Calculated properties

intermetallic Sc$_{2}$OsGa (Fm-3m), (111) face by DFT-r2SCAN → work function 3.66 eV
ScPb2 (P6222), (10-13) surface by DFT-r2SCAN → work function 3.90 eV
Sc$_{4}$MgRu$_{6}$As$_{6}$ (scandium magnesium ruthenium arsenide) (Im-3m), (211) face by DFT-r2SCAN → work function 4.00 eV
Y$_{5}$Ge$_{3}$C (P6$_{3}$/mcm), (11-20) face by DFT-r2SCAN → work function 3.92 eV
intermetallic ScCoGa$_{5}$ (P4/mmm), (113) face, treated as non-magnetic by DFT-r2SCAN → work function 4.33 eV
ScCo$_{2}$P$_{2}$ (scandium cobalt phosphide) (I4/mmm), (114) face by DFT-r2SCAN → work function 3.99 eV
intermetallic Cu$_{3}$Al (I4/mmm), (110) face by DFT-r2SCAN → work function 4.59 eV
intermetallic Ir$_{3}$BeGa$_{2}$ (P4mm), (110) face by DFT-r2SCAN → work function 5.08 eV
RuNbO$_{4}$ (ruthenium niobium oxide) (P2$_{1}$/c), (11-1) face by DFT-r2SCAN → work function 5.29 eV
NaTi2O3 (P-3m1), (01-12) surface by DFT-r2SCAN → work function 1.71 eV
Sc$_{3}$GeN$_{2}$ (P6$_{3}$/mmc), (10-12) face by DFT-r2SCAN → work function 3.15 eV
KIr$_{2}$Ge$_{2}$ (potassium iridium germanide) (I4/mmm), (001) face by DFT-r2SCAN → work function 1.69 eV
TiTaN3 (Cmcm), (021) surface by DFT-PBEsol → work function 3.90 eV
Heusler HoPd2Pb, (2 1 1)-oriented surface by DFT-r2SCAN → work function 3.72 eV
WTeSe (P2$_{1}$/m), (001) face by r²SCAN+rVV10 → work function 4.76 eV
CaY4GaS4 (I4/m), (310) surface by DFT-r2SCAN → work function 3.02 eV
NbWB (niobium tungsten boride) (Fmmm), (001) face by DFT-r2SCAN → work function 4.99 eV
Hf$_{2}$InN (hafnium indium nitride) (P6$_{3}$/mmc), (10-10) face by DFT-r2SCAN → work function 3.71 eV
Sc6Ge5Se18 (P-3m1), (0001) surface by r²SCAN+rVV10 → work function 6.40 eV
RbLa$_{4}$InTe$_{4}$ (rubidium lanthanum indium telluride) (P2/m), (113) face by DFT-PBEsol → work function 3.28 eV
intermetallic Fe$_{2}$Pt$_{3}$Al (C2/m), (100) face by DFT-r2SCAN → work function 4.16 eV
ScHfN$_{2}$ (scandium hafnium nitride) (P4/nmm), (110) face by DFT-r2SCAN → work function 1.95 eV
TiV$_{2}$C$_{2}$ (titanium vanadium carbide) (R-3m), (01-15) face by DFT (LDA) → work function 4.68 eV
Mo3Pd2 (I4/mmm), (110) surface by DFT-r2SCAN → work function 4.61 eV
NiCuSb$_{2}$ (nickel copper antimonide) (P-3m1), (11-20) face, treated as non-magnetic by DFT-r2SCAN → work function 4.64 eV
Nb$_{2}$SiBAs$_{2}$ (P-4m2), (001) face by DFT-r2SCAN → work function 5.27 eV
tetragonal rubidium molybdenum mercury antimonide RbMo2HgSb5(001) (No. 140) by DFT-r2SCAN → work function 2.71 eV
Th2Ni2Bi (P4/mbm), (111) surface, no spin by DFT-r2SCAN → work function 3.38 eV
ScMg2Si2 (P4/mbm), (212) surface by DFT-r2SCAN → work function 3.83 eV
Co$_{2}$FeSi (cobalt iron silicide) (Cmcm), (130) face by DFT-r2SCAN → work function 3.98 eV
Cr$_{5}$B$_{4}$ (chromium boride) (P4$_{2}$/mmc), (112) face by DFT-r2SCAN → work function 5.05 eV
intermetallic MgTaZn$_{6}$ (Fm-3m), (110) face by DFT-r2SCAN → work function 4.31 eV